r2SCAN+rVV10 gives Tl2BaThS4 [P2/m] a dNN(Th–S) of 2.75 Å, a dNN(Ba–S) of 3.08 Å and a dNN(Tl–S) of 3.17 Å.
r2SCAN+rVV10 predicts that CrSnSe3 [P21/m] has a maximum ρλ over the transport axes of 176 ×10⁻¹⁶ Ω m².
r²SCAN predicts that La2Y4Sn3O2 [I4/mmm] has an electronic density of states at the Fermi level N(EF) of 0.44 per eV per atom.
r²SCAN gives LaYCo [Cm] an E_f of 0.0 eV atom⁻¹.
r²SCAN predicts that ScNiPdZn [F-43m] has an ε2^inter(0.5 eV) of 28, an ε2^inter(0.75 eV) of 16, an ε2^inter(1 eV) of 21, an ε2^inter(1.25 eV) of 14, an ε2^inter(1.5 eV) of 11 and an ε2^inter(2 eV) of 11.
r²SCAN gives the 99Ru Mössbauer spectrum of Y5RuAu2 [Pbam] a Ru isomer shift δ (vs. Ru metal) of 0.29 mm/s, a Ru quadrupole interaction eQV_zz of -1.11 mm/s, an EFG Vzz (Ru) of -14.3 ×10²¹ V/m² and an asymmetry parameter η of the Ru EFG tensor of 0.87.
r2SCAN+rVV10 predicts that Cs2CeHo2S6 [C2/m] has an avg. Bader charge (Cs) of 0.82 e, an avg. Bader charge (Ce) of 1.97 e, an avg. Bader charge (Ho) of 1.96 e and an avg. Bader charge (S) of -1.26 e.
r²SCAN predicts that Ta5Nb4Ru [P4/mmm] has an average volume per atom of 18 Å3/atom.